zircon-type ZrSiO4, defect pair of lanthanum substituting for zirconium and phosphorus substituting for silicon (La_Zr–P_Si), charge -2, C1 symmetry, atom: the defect's P, with 3 O and 1 Si as neighbours by HSE06 at r2SCAN's lattice → highest local vibrational mode (LVM) frequency with only this atom allowed to move 752 cm⁻¹
the reaction chd* → cyclo[CH2CHCHCHCHCH]* + H* on Ru(0001) precovered with 2.9 tmm per nm², 1.02 nm² cell, chd: 1,3-cyclohexadiene, tmm: trimethylenemethane by harmonic transition-state theory on optB88-vdW//rev-vdW-DF2 (remark: the same calculation in rev-vdW-DF2 missed its lab check on clean surfaces' barriers; may be too fast, as any rise to the separated fragments isn't counted) → log10 of the forward rate coefficient in s⁻¹ at 200 °C -4.3, log10 of the forward rate coefficient in s⁻¹ at 300 °C -1.9, log10 of the forward rate coefficient in s⁻¹ at 400 °C -0.2, log10 of the reactive uptake coefficient at 300 °C, excluding site blocking by the layer -13.4
baddeleyite-type HfO2, defect pair of lutetium substituting for hafnium and titanium substituting for hafnium (Lu_Hf–Ti_Hf), lowest-energy structure taken separately for each charge by DD-r2SCAN (remark: not checked against measurements) → relaxation volume in charge state -1 with the Fermi level at the valence band maximum 1.6 Å^3, relaxation volume at charge -1, Fermi level at the bottom of the conduction band 0.4 Å^3, slope of defect formation energy vs. (001) biaxial tensile strain, charge state -1, Fermi level at VBM 1 meV/%, strain coefficient of the formation energy for uniaxial stress along [100], tension positive, charge state q = -1, EF = VBM -45 meV/%
interstitial H in amorphous In2O3 (in cells of 150 atoms) by HSE06 (remark: a learned potential made the glass; not checked against measurements; leaves out levels buried in the valence band; some of its traps are shallow in r2SCAN, and may ionise in a larger cell) → std. dev. over sites of the occupied Kohn-Sham defect eigenvalue, charge -1, hydroxyl adjacent to two trapped electrons 0.28 eV
Co substituting for Al at the Σ5 (210)[001] symmetric tilt grain boundary in CsCl-type NiAl, 2.73 solute atoms per nm² by PBEsol + Landauer transport (remark: the same calculation in r2SCAN missed its lab check on pure metals' clean boundaries; what a magnetic solute adds depends strongly on the functional; the functionals differ on the solute's moment; may not be converged) → specific resistance for spin-up electrons 1.94 fΩ m², spin-down resistance-area product 2.22 fΩ m²
alpha-AlF3 (01-12) slab with one surplus AlF3 formula unit on the surface, ligand transfer F* + Si(CH3)3(NMe2) → NMe2* + SiF(CH3)3, which hands NMe2 to the added Al atom (originally bonded to 5 F), simulation cell with a 1.92 nm² cross-section parallel to the surface by HSE06-D3(BJ)//r2SCAN+rVV10 (remark: not checked against measurements; the product has a lower form) → energy of reaction between the separated reactants and the separated products 0.88 eV, energy change on desorption of the gaseous product 1.64 eV
zinc-blende GaAs, defect pair of tellurium substituting for arsenic and a missing gallium atom (Te_As–V_Ga), charge 0, spin 1, about C3v symmetry, nucleus: Ga with 4 As at 2.45 to 2.48 Å, 2.46 Å from the atom with the most spin, mean of 6 alike by PBEsol on HSE06 geometries (remark: the ground state is unsure; probably depends on the cell's size; the isotropic part lacks core polarization) → isotropic hyperfine parameter a(⁶⁹Ga) 0.17 MHz, ⁶⁹Ga anisotropic hyperfine parameter b (A∥ = a + 2b) 3.21 MHz
wurtzite GaN, defect pair of arsenic substituting for nitrogen and interstitial nitrogen (As_N–N_i), M_tot = 1 μ_B at q = +2, M_tot = 0 μ_B at q = +1 by HSE06 (remark: it has rearranged away from the named sites; one charge is never the lowest (negative U); the pair isn't bound at some charges; such energies were too low in their lab check) → Eem^vert (e⁻ capture, initial q = +2) 1.40 eV, vertical absorption energy for exciting an electron from the defect at charge +1 to the conduction band 2.67 eV, Eem for hole capture at q = +1 (vertical, if radiative) 0.54 eV, vertical photoionisation energy for hole release from charge state +2 1.81 eV
Ga2O3 with an amorphous structure, O atom (bonded to 3 Ga; 3.84 Å from the defect) at an O vacancy holding two H (charge 0; as two H on metals; the missing O was bonded to 3 Ga; nearest metals Ga at 1.9 Å, Ga at 2.2 Å, Ga at 2.6 Å, Ga at 2.7 Å and Ga at 2.9 Å) by r²SCAN (remark: not checked against measurements; a learned potential made the glass; with the core hole its sign may differ) → initial-state O 1s core-level binding energy shift relative to the O average in the defect-free film -0.11 eV, defect-induced initial-state shift in the O 1s binding energy of the same atom 0.02 eV
orthorhombic PtSi (Pnma), freestanding 1.68 nm thick membrane with (100) surface orientation, made, 24 atomic layers, Si termination top and bottom, bulk-truncated d12(Si–Pt) = 0.96 Å by PBEsol on rescaled r2SCAN geometries (remark: not checked against measurements) → E − E_bulk per atom at 0 K 0.192 eV/atom, effective surface energy γ_eff at 0 K (excess energy per nominal area) 1.73 J/m2
S in place of one Si atom 2.8 Å below the Si/Ti-terminated C54-TiSi2(131) surface, axes a < b < c by RPBE on rescaled rev-vdW-DF2 geometries (remark: the same calculation in rev-vdW-DF2 missed its lab check on pure metals) → E_sub (S from H2S(g) − H2(g), Si to Si(s)) 0.34 eV, E_seg (vs. equivalent site 4.6 Å deep, negative when this site is preferred) 0.04 eV
amorphous Ta2O5, reaction Ta-O + H2S → Ta-SH + H-O of one molecule with one Ta-O bond, at one 2.02 Å bond picked as typical, with the attacked Ta bonded to 6 O, and the leaving O to 2 Ta at an angle of 167° to the bond, in the product by r2SCAN+rVV10 (remark: a learned potential made the glass; other bonds change too; the attacked bond doesn't fully break) → separation between the Ta under attack and the departing O 2.30 Å, separation between the Ta under attack and the incoming molecule's S 2.61 Å, separation between the incoming molecule's S and the transferred H 3.79 Å, interatomic distance between the departing O and the migrating H 0.99 Å
a-Si3N4 with 4.3 F/nm² and 4.3 NH/nm², surface N atom (bonded to N and 2 Si; 3.3 Å below the adsorbate-free surface's top heavy atom) beside adsorbed atomic O, surface coverage 0.86 nm⁻² by r2SCAN on r2SCAN+rVV10 geometries (remark: one small patch, and a learned potential made the glass; the surface is metastable, as it has a lower form; a bond of the surface opens) → net Bader charge of the nitrogen atom in the ground state -1.52 e, Q_Bader of N (final state, incl. core-hole charge) -1.21 e
reaction MoCp(CO)2* → Mo(CO)2* + (Cp)* on Mo(110) precovered with 11.4 O per nm², 1.75 nm² of surface per periodic cell by RPBE//rev-vdW-DF2 (remark: the layer has a lower arrangement that the search missed; the barrier may be far too high, as the path may not begin at the reactant's lowest pose; the surface itself rearranges; the layer rearranges into a higher form than its reference, and a lower one may exist; the saddle is mainly another motion than the bond's breaking; the clean surface's cell may differ in width) → difference in gas-referenced transition-state energy between the covered and clean surfaces (covered − clean) 2.76 eV
4H-SiC (P63mc), defect pair of oxygen substituting for carbon and scandium substituting for silicon (O_C–Sc_Si), 4H polytype, charge 0, spin 1/2, on the hexagonal site of C and the quasi-cubic site of Si, about C1 symmetry, nucleus: Si with 4 C at 1.87 to 1.89 Å, 2.92 Å from the atom with the most spin by HSE06 (remark: the isotropic part lacks core polarization) → ²⁹Si Fermi contact term -48.6 MHz, anisotropic ²⁹Si hyperfine constant b (A∥ = a + 2b) -3.32 MHz
hexagonal ZrB2 (P6/mmm), gallium impurity atoms dissolved, rich limits from the elemental reference phases or the onset of spontaneous vacancy formation, neglecting secondary compound phases by optB86b-vdW on r2SCAN geometries (remark: the same calculation in r2SCAN missed its lab check; may not be converged with the cell's size; this route is in doubt) → Zr-rich equilibrium activation enthalpy of diffusion via V_Zr, with its most stable site as the zero of energy 13.51 eV, Q (V_Zr mechanism, equilibrium, B-rich, from the most stable site) 6.53 eV
c-Si, defect pair of substitutional aluminum and a nickel interstitial defect (Al_Si–Ni_i), M_tot = 1 μ_B at q = 0, M_tot = 0 μ_B at q = -1 by r²SCAN (remark: such values missed their lab check) → Franck–Condon shift dFC in charge state 0, from the geometry of charge state -1 0.09 eV, Huang–Rhys factor in charge state 0, starting from the geometry of charge state -1 8.8, effective phonon energy at charge 0, 0/-1 configuration coordinate 10 meV, Franck–Condon shift dFC in charge state -1, from the geometry of charge state 0 0.09 eV, Huang–Rhys factor in charge state -1, starting from the geometry of charge state 0 8.7, effective phonon energy at charge -1, 0/-1 configuration coordinate 11 meV
gaseous COBr, name: bromooxocarbon by binary-encounter-Bethe (BEB) theory on G0W0 levels//ωB97X-D3(BJ) (remark: this method missed its lab check) → total electron ionization (EI) cross-section maximum 7.11 Å²
cubic W (Im-3m), indium as a solute on the (110) face, (5 4 -1) vicinal without reconstruction, 11.6 Å wide terraces separated by steps running along [1-11], In–In spacing 8.2 Å parallel to the steps by PBEsol (remark: the same calculation in r2SCAN+rVV10 missed its lab check) → step binding energy (most stable step site vs. most stable terrace site, positive if the step is favored) 0.36 eV, step energy change Δβ per unit length (In moved from terrace to step) -44 meV/Å, base-10 logarithm of the occupation of the most favourable step site relative to the most favourable terrace site (dilute Boltzmann approximation, 25 °C) 6.1, base-10 logarithm of the occupation of the most favourable step site relative to the most favourable terrace site (dilute Boltzmann approximation, 200 °C) 3.9, base-10 logarithm of the occupation of the most favourable step site relative to the most favourable terrace site (dilute Boltzmann approximation, 400 °C) 2.7
hydrogen interstitial (H_i) in amorphous In-La oxide with In:La = 5:1 by DD-PBE0 (remark: a learned potential made the glass; not checked against measurements) → σ_sites of the minimum single-hop proton hopping barrier to another O, q = +1 0.31 eV, spread (1σ) over sites in the smallest single-hop diffusion barrier of H among the cations, charge state -1 0.19 eV
isolated slab with 6 metal-atom layers built from bulk P21/c Hf0.5Zr0.5O2 in the (010) orientation, Hf/Zr/Hf/Zr plane sequence, 2 O replaced per side per 27 Å² cell, with 2 F for every O removed by one-shot HSE06 on r2SCAN+rVV10 orbitals and geometries (remark: not checked against measurements; the k-mesh can miss a band edge) → depth of the bulk conduction band minimum below the higher of the two surface vacuum levels 4.33 eV, electron affinity from the bulk CBM at the surface with the lower vacuum level 3.50 eV
hydroxylated α-cristobalite SiO2(101) (single silanols, 4.9 OH/nm²), loss peak (mostly the antisymmetric C-H stretch of CH3 bonded to Si) in the infrared difference spectrum (after less before, reacting groups only, field normal to the surface, 20 cm-1 line width) of the step O-SiMe3* + AlMe3 → O-AlMe2* + SiMe4 (earlier: SiMe3(NMe2) binds at O-H and loses NMe2 as HNMe2), cell covering 1.6 square nanometres by r2SCAN+rVV10 (remark: such values missed their lab check in r2SCAN+rVV10; the product may have lower forms) → ω_harm 3097 cm⁻¹
capacitor at V = 0 (film: wurtzite Al0.67Sc0.33N (0001), both electrodes: TiN (111) with Ti termination), 8 cation planes thick, ordered alloy with zigzag chains of the rarer cation, rock-salt TiN strained to fit the film, single domain, with 1/3 F added for each outermost cation at its top interface, polarized toward the top interface by PBEsol on r2SCAN+rVV10 geometries (remark: not checked against measurements; the electrode is strained by up to 5.6%) → Ez in the film (+z along the out-of-plane polarization) 3.4 MV/cm
rhombohedral Bi3SbTe6 (R-3m), silicon interstitial defect (Si_i), ordered alloy by HSE06 (remark: a lower state may be missing; spin-orbit coupling matters here, and is left out; this method missed its lab check) → (4+/2+) level relative to the valence band maximum 0.40 eV, (4+/2+) level's depth below the conduction band minimum 0.32 eV
gas-phase ion-pair formation e⁻ + Ta(CH2SiMe3)Cl4 → TaCl4⁻ + CH2SiMe3⁺ (rearranged) + e⁻ by ωB97M-V//ωB97X-D3(BJ) (remark: not checked against measurements; a ground state's spin is unsure) → thermodynamic energy threshold E_thr at 0 K 6.97 eV
GaAlSb2 (P-4m2), Sc on Ga's site, an ordered alloy by r2SCAN+rVV10 with HSE06 band edges → single stable charge state of the dopant 0.00 e
added carbon atom in amorphous WN, one supercell, lowest-energy site, W at 2.05, 2.07, 2.09, 2.16 and 2.22 Å, without ZPE by PBEsol on rescaled r2SCAN geometries (remark: not checked against measurements; a most stable site has a host atom moved to another place, and a lower one may have been missed; a learned potential made the glass) → solution energy per atom at the lowest-energy site, referenced to diamond 0.20 eV
amorphous oxide of Ga and Zn in the atomic ratio 1:2, O atom (bonded to 1 Ga and 2 Zn; 3.30 Å from the defect) at an O vacancy (charge +2; the missing O was bonded to 4 Zn; nearest metals Zn at 2.2 Å, Zn at 2.6 Å, Zn at 2.8 Å, Ga at 3.1 Å and Zn at 3.3 Å) by HSE06 on r2SCAN geometries (remark: such values missed their lab check; a learned potential made the glass; includes a lasting rearrangement of the glass) → ¹⁷O quadrupolar coupling constant C_Q 4.49 MHz
Si3H8_ads + Br_ads → SiH3SiH2SiH2_ads + HBr_ads on the Si-terminated tetragonal MoSi2(112) surface pre-covered by 6.5 bromine atoms per square nanometre, 1.24 nm² of surface per periodic cell by harmonic transition-state theory on rev-vdW-DF2 (remark: this method missed its lab check on clean surfaces' barriers; the surface itself rearranges; the layer rearranges into a higher form than its reference, and a lower one may exist; the layer has a lower arrangement that the search missed; the barrier may be too high, as the path starts above the reactants' lowest state) → log10 of the reverse rate constant in s⁻¹ at 300 °C, per site at unit coverages -0.1
gaseous Nb(CH3NCH2)(N(CH3)2)4 by ωB97X-D3(BJ) → dipole moment 3.28 D
bare NiSi(010), in the setting Pnma, whose b is the shortest axis, surface Ni atom (bonded to 5 Si, and to Zn of the adsorbate; 0.1 Å below the adsorbate-free surface's top heavy atom) beside intact adsorbed ZnEt2, coverage 0.44 per nm² by RPBE ΔSCF on r2SCAN+rVV10 geometries (remark: its lab check passed, but had no case like this; the thin slab distorts; the surface is metastable, as it has a lower form; at best metastable, as a reacted form is lower) → Ni 2p3/2 CLS relative to the substrate component -0.71 eV
amorphous-phase ZnSnO3, reaction Sn-O + HF → Sn-F + H-O of one molecule with one Sn-O bond, single typical site, bond length 2.08 Å, first shell of target Sn: 6 O, of leaving O: 2 Zn and 2 Sn, angles to the bond at O: 100°, 102°, 129° by r2SCAN+rVV10 (remark: a learned potential made the glass; the molecule falls apart with no barrier; the attacked bond doesn't fully break) → calculated Γ-point band gap of the product supercell 1.12 eV